According to ωB97M-V with measured sublimation enthalpies, the reaction Cu(P(CH3)3)Cp(g) + 1/2 Al(C2H5)3(g) → Cu(s) + 1/2 Al(C2H5)2Cp(g) + 1/2 CpH(g) + P(CH3)3(g) + 1/2 C2H4(g) (remark: this method missed its lab check) has a 298 K reaction enthalpy of -0.03 eV.
At the ωB97M(2) with measured sublimation enthalpies and rev-vdW-DF2's formation energy of the solid level, the reaction 1/2 [ScBr3]2(g) + 15/2 SiH2I2(g) → ScSi(s) + 5 SiHI3(g) + 3/2 SiBr2(g) + 5 H2(g) (remark: the same calculation in ωB97M-V missed its lab check) shows a 298 K reaction enthalpy of 3.29 eV.